Calculated properties

orthorhombic Bi₂SiO₅(100)/tetragonal K₂HgO₂(001) interface by r2SCAN+rVV10 with HSE06 band edges → valence offset (film less substrate) -2.81 eV
Mo(110) on a Si₂N₂O(010) (sinoite structure) substrate by r2SCAN+rVV10 → spacing 1.80 Å
As_Si at the TaSi₂(10-10)/Si(001) interface, 1.12×10¹⁴ per cm² by HSE06 (remark: an idealized interface; the same calculation in r2SCAN failed its lab check) → shift of the electron barrier (doped less clean) 0.00 eV
cubic TiIr₃(111) on an orthorhombic FeP₂(010) substrate by r2SCAN+rVV10 → shortest distance across 2.27 Å, interface dipole -0.16 eV
Pnma PdSi(111) on I-43d Th3Sb4(110) by r2SCAN+rVV10 → shortest distance across 2.65 Å, interface dipole 0.11 eV
hexagonal NbAu₂(10-10) on a tetragonal TbPO₄(100) substrate by r2SCAN+rVV10 → shortest distance across 2.14 Å, interface dipole 0.54 eV
hexagonal La(0001)/monoclinic Cu₂SiS₃(010) stack by r2SCAN+rVV10 with HSE06 band edges (remark: this method failed a lab check: a barrier's change between two metals on one substrate) → electron barrier 0.95 eV, hole barrier 1.56 eV
a-SiO₂/largely crystalline HfO₂ with a mixed AlO_x–NbO_x layer (75% Al, 25% Nb) by r2SCAN (remark: a learned potential made the glass) → threshold shift 0.291 V, added thickness 2.308 Å, energy per cation from its crystalline oxide 0.300 eV
a-Al₂O₃ with a crystalline NbTi metal gate, with 2 interfacial O atoms per nm² by r2SCAN (remark: a learned potential made the glass; this method failed its lab check) → effective work function 3.765 eV
antimonene on HgI2 by r2SCAN+rVV10 with HSE06 band edges → electron barrier from the lower sheet into the upper 0.367 eV
tetragonal AgGaS₂(101)/cubic TiPtGe(100) interface by r2SCAN+rVV10 with HSE06 band edges → valence offset (film less substrate) -0.97 eV, conduction offset (film less substrate) -0.21 eV
substitutional Ga on the Si site at the type-B NiSi₂/Si(111) interface, 1.95×10¹⁴ per cm² by r2SCAN (remark: an idealized interface; this method failed its lab check) → energy relative to the main interface site (in place of Si, in the interior of Si) 0.61 eV, energy relative to the main interface site (in place of Si, in the sixth atomic layer of Si) 0.61 eV, energy relative to the main interface site (in place of Si, in the third atomic layer of Si) 0.57 eV, energy relative to the main interface site (in place of Si, in the second atomic layer of Si) 0.56 eV, energy relative to the main interface site (in place of Si, in the first atomic layer of Si) 0.47 eV, energy relative to the main interface site (in place of Si, in the first atomic layer of NiSi2) 0.03 eV